Simulation summary

Formula & Space group & Case & Functional & Result & measured \\
\hline
Au$_{7}$BaPd$_{5}$ & C2, #5 & Va$_\text{Au}^{×}$ defect (next to 8 Au, 1 Ba and 5 Pd), 26-atom supercell & HISS & density of states within about 0.4 eV of the Fermi energy 0.285 states/eV per atom & - \\
Au$_{4}$Ga$_{3}$La$_{2}$Sb & P$\bar{4}$m2, #115 & - & BEEF-vdW & density of states within about 0.4 eV of the Fermi energy 0.522 states/eV per atom & - \\
Sc4Ir7Ge6 & Im-3m & Ag substituting for Ir (6-fold site), 7.14% Ag & DFT-r2SCAN & density of states within about 0.4 eV of the Fermi energy 0.385 states/eV per atom & - \\
F$_{6}$OsRb$_{2}$ & Fm$\bar{3}$m, #225 & F$_\text{i}^{×}$ defect, 36-atom supercell & vdW-DF-cx & density of states within about 0.4 eV of the Fermi energy 0.416 states/eV per atom; spin polarisation near the Fermi level -90.64 %; total spin moment m$_{s}$ of the cell 6.955 μB; largest on-site spin moment 1.565 μB & - \\
Al$_{4}$CoRh$_{3}$ & P4/mmm, #123 & Pb$_\text{Al}$ defect (8-fold site), site fraction 1/16 & optB86b-vdW & density of states within about 0.4 eV of the Fermi energy 0.405 states/eV per atom; spin polarisation near the Fermi level 6.16 %; largest on-site spin moment 0.398 μB & - \\
Zr3MoC2N2 & P1 & - & DFT-PBEsol & density of states within about 0.4 eV of the Fermi energy 0.374 states/eV per atom & - \\
Ga$_{4}$PtSr$_{2}$Zn$_{3}$ & P$\bar{4}$m2, #115 & Va$_\text{Ga}^{×}$ defect (site 1 of 3), 30-atom supercell & DFT-r2SCAN & density of states within about 0.4 eV of the Fermi energy 0.414 states/eV per atom & - \\
Cu$_{3}$Rh$_{3}$S$_{8}$ & R$\bar{3}$m, #166 & - & DFT-HSE06 & density of states within about 0.4 eV of the Fermi energy 0.446 states/eV per atom; G$_{Hill}$ 25.81 GPa; VRH Young's modulus 71.57 GPa; elastic tensor component C$_{11}$ 142.6 GPa; elastic tensor component C$_{12}$ 95.65 GPa; elastic tensor component C$_{13}$ 80.86 GPa & - \\
S$_{2}$Te$_{2}$VW & P$\bar{6}$m2, #187 & Sb$_\text{V}$ defect, site fraction 1/4 & rev-vdW-DF2 & density of states within about 0.4 eV of the Fermi energy 0.533 states/eV per atom; spin polarisation near the Fermi level 0.89 %; total spin moment m$_{s}$ of the cell 2.598 μB; largest on-site spin moment 0.879 μB & - \\
FeCoSi & Pnma & - & DFT-r2SCAN & density of states within about 0.4 eV of the Fermi energy 0.709 states/eV per atom; spin polarisation near the Fermi level -49.38 %; largest on-site spin moment 2.295 μB & - \\
Sn3Si4C3 & P1 & - & DFT (LDA) & density of states within about 0.4 eV of the Fermi energy 0.189 states/eV per atom & - \\
Al$_{3}$GaHf$_{2}$ & R$\bar{3}$m, #166 & Al$_\text{Hf}^{×}$ defect, 24-atom supercell & DFT-PBEsol & density of states within about 0.4 eV of the Fermi energy 0.385 states/eV per atom & - \\
MgSc2Pt2 & P4/mbm & neutral Pt vacancy, 30-atom cell & optPBE-vdW & density of states within about 0.4 eV of the Fermi energy 0.770 states/eV per atom & - \\
CrN & I4/mmm & - & DFT (LDA) & density of states within about 0.4 eV of the Fermi energy 0.824 states/eV per atom; largest on-site spin moment 2.455 μB & CrN (NaCl type): ordered moment 2.4 μB (for Cr, low temperature, neutron diffraction) \\
Ag$_{3}$Ba$_{2}$MgZn$_{4}$ & P$\bar{4}$m2, #115 & Zn$_\text{i}^{×}$ defect, 30-atom supercell & DFT-r2SCAN & density of states within about 0.4 eV of the Fermi energy 0.516 states/eV per atom & - \\
Ti5VC3N3 & Pm & - & DFT-HSE06 & density of states within about 0.4 eV of the Fermi energy 0.283 states/eV per atom & - \\
C$_{2}$HfN$_{2}$Ti$_{3}$ & P4/mmm, #123 & - & BLYP & density of states within about 0.4 eV of the Fermi energy 0.332 states/eV per atom & - \\
FeMnTi$_{2}$ & Fm$\bar{3}$m, #225 & Fe$_\text{Mn}^{×}$ defect, 32-atom supercell & DFT-r2SCAN & density of states within about 0.4 eV of the Fermi energy 0.655 states/eV per atom; spin polarisation near the Fermi level -59.96 %; total spin moment m$_{s}$ of the cell 4.335 μB; largest on-site spin moment 1.014 μB & - \\
C$_{2}$Hf$_{2}$N$_{5}$Ti$_{5}$ & P$\bar{1}$, #2 & Va$_\text{N}^{×}$ defect (next to 6 Ti), 28-atom supercell & DFT (LDA) & density of states within about 0.4 eV of the Fermi energy 0.360 states/eV per atom & - \\
Al$_{7}$In$_{6}$ & R$\bar{3}$m, #166 & Va$_\text{Al}^{×}$ defect (6-fold site), 26-atom supercell & DFT-PBEsol & density of states within about 0.4 eV of the Fermi energy 0.425 states/eV per atom & - \\
C15 Cr$_{2}$Nb & Fd$\bar{3}$m, #227 & Sn$_\text{Nb}$ defect, site fraction 1/8 & LDA (VWN) & density of states within about 0.4 eV of the Fermi energy 1.002 states/eV per atom & - \\
fluorite-type nickel disilicide & - & - & GAM & density of states within about 0.4 eV of the Fermi energy 0.297 states/eV per atom & - \\
Ir$_{4}$NiPdSi$_{4}$ & C2/m, #12 & - & WC & density of states within about 0.4 eV of the Fermi energy 0.442 states/eV per atom & - \\
AlO$_{4}$W & Cmmm, #65 & Au$_\text{W}$ defect, site fraction 1/4 & DFT (LDA) & density of states within about 0.4 eV of the Fermi energy 0.238 states/eV per atom & - \\
PdSe2 & Pa-3 & As substituting for Pd, 1 in 8 & DFT-HSE06 & density of states within about 0.4 eV of the Fermi energy 0.423 states/eV per atom & - \\
Ga$_{3}$InLa$_{2}$Ni$_{4}$ & P$\bar{4}$m2, #115 & - & DFT (LDA) & density of states within about 0.4 eV of the Fermi energy 0.766 states/eV per atom & - \\
AsO$_{4}$Ru & I4$_{1}$md, #109 & N$_\text{O}$ defect (next to 2 As and 1 Ru), site fraction 1/16 & OFR2 & density of states within about 0.4 eV of the Fermi energy 0.384 states/eV per atom & - \\
FeHf$_{2}$Ir & P4/mmm, #123 & Fe$_\text{Ir}^{×}$ defect, 32-atom supercell & DFT-r2SCAN & density of states within about 0.4 eV of the Fermi energy 0.573 states/eV per atom; spin polarisation near the Fermi level 12.63 %; largest on-site spin moment 1.610 μB & - \\
La2NiAu3Ge4 & P-4m2 & neutral Ge vacancy (site 2 of 3), 30-atom cell & DFT-PBEsol & density of states within about 0.4 eV of the Fermi energy 0.516 states/eV per atom & - \\
AlCo$_{4}$Ga$_{3}$Hg$_{4}$Rh$_{4}$ & P$\bar{4}$3m, #215 & - & DFT-PBEsol & density of states within about 0.4 eV of the Fermi energy 0.884 states/eV per atom; spin polarisation near the Fermi level -18.33 %; largest on-site spin moment 0.241 μB; enthalpy of mixing ΔH$_{mix}$ from the F$\bar{4}$3m end members RhCoHgAl and RhCoHgGa -1.034 meV atom⁻¹ & - \\
ZrCo3B2 & R-3m & Ti substituting for Zr (site 1 of 2), 1 in 6 & OFR2 & density of states within about 0.4 eV of the Fermi energy 0.560 states/eV per atom & - \\
AgMgSr$_{2}$ & Fm$\bar{3}$m, #225 & - & DFT-HSE06 & density of states within about 0.4 eV of the Fermi energy 0.723 states/eV per atom & - \\